Simulation summary

[MACE-MPA-0+D3(BJ) (machine-learned potential)] Sr4MgZnB4O12 (C2/m, monoclinic): enthalpy of formation = -2.9 eV atom⁻¹
[DFT-LDA] Pt2GeSi (Pmn21, orthorhombic) (remark: doubtful: it includes the strain energy of another functional's geometry): enthalpy of formation = -0.6 eV atom⁻¹
[GGA-PBEsol] AuCu3Sn4 (Cmce): enthalpy of formation = -0.1 eV atom⁻¹
[GGA-PBE] Zn4SSeTe2 (Cm, monoclinic): enthalpy of formation = -0.6 eV atom⁻¹
[MACE-MPA-0 (machine-learned potential)] ZnHg3S4 (P-43m): enthalpy of formation = -0.3 eV atom⁻¹
[MACE-MPA-0 (machine-learned potential)] Y3Ni2PdAl3 (P-6): enthalpy of formation = -0.7 eV atom⁻¹
[GGA-PBEsol] Na4Zn4SiCSe2 (I4mm): enthalpy of formation = -0.2 eV atom⁻¹
[DFT-LDA] AgAuRe2O8 (I-4, tetragonal) (remark: doubtful: it includes the strain energy of another functional's geometry): enthalpy of formation = -1.4 eV atom⁻¹
[revPBE] CoPdNi (P3m1) (remark: doubtful: it includes the strain energy of another functional's geometry): enthalpy of formation = 0.1 eV atom⁻¹
[GGA-PBEsol] GeSi4C4Sn (R3m, rhombohedral): enthalpy of formation = 0.3 eV atom⁻¹
[r²SCAN] HfZr2N3 (P-3m1, trigonal) (remark: doubtful: it includes the strain energy of another functional's geometry): enthalpy of formation = -2.0 eV atom⁻¹
[PET-OMat-S+D3(BJ) (machine-learned potential)] InGa3Te2Se2 (P3m1, trigonal): enthalpy of formation = -0.4 eV atom⁻¹